Q: What does HSE06 give for a Si self-interstitial adjacent to a substitutional Ge dopant (Si$_\text{i}$–Ge$_\text{Si}$) in c-Si (charge -1, spin 1/2, about Cs symmetry, nucleus: Si with 4 Si at 2.33 to 2.35 Å, 3.99 Å from the atom with the most spin, mean of 2 alike) (remark: probably depends on the cell's size; sensitive to the k-mesh; the isotropic part lacks core polarization)?
A: The ²⁹Si HFC A$_{xx}$ (principal value of smallest magnitude) is -35.7 MHz, the ²⁹Si principal hyperfine coupling constant (intermediate in magnitude) is -36.0 MHz and the ²⁹Si principal hyperfine coupling constant of largest magnitude is -37.0 MHz.